{"formula": "Ga5P4As(100) surface", "sg": "I-4m2", "case": "3.9 Å thick layer", "xc": "HSE06", "mean distance to the nearest neighbour [Å]": 2.300, "distance between the film's outermost nuclei [Å]": 3.234, "shortest distance between two atoms [Å]": 2.279}
{"formula": "V2CuF12", "sg": "P-1", "case": "2D sheet, 1L nanosheet", "xc": "r2SCAN+D3(BJ)", "cleavage energy [J/m2]": 0.21}
{"formula": "Cu2ThBa2Se5", "sg": "C2/m", "xc": "HSE06", "computed smallest direct gap [eV]": 1.675}
{"formula": "Au2In2BiSb", "sg": "P-4m2", "case": "neutral In vacancy (site 1 of 2), 24-atom cell, from the pure elements", "xc": "LDA", "formation energy [eV]": 1.41}